Computed values

- amorphous HfO2 with 6.7×10¹⁴ OH/cm², reaction C5H10F3OSi* + H* → C5H11F3OSi at a full inhibitor layer of (dimethylamino)dimethyl(3,3,3-trifluoropropyl)silane (bound by SiMe2(C2H4CF3)(NMe2) + H* → SiC5H10F3* + C2H7N; 1.7 per nm²), 1.19 nm² cell: transition-state theory on optB88-vdW//r2SCAN+rVV10 (remark: r2SCAN+rVV10 missed its lab check on layers' densities and losses; one patch of a glass that a learned potential made) log10 of the net rate per site in s⁻¹ at 150 °C, ignoring competing reactions -8.3, log10 of the net rate per site in s⁻¹ at 250 °C, ignoring competing reactions -3.0, log10 of the net rate per site in s⁻¹ at 350 °C, ignoring competing reactions 0.6, log10 of the net rate per site in s⁻¹ at 450 °C, ignoring competing reactions 3.1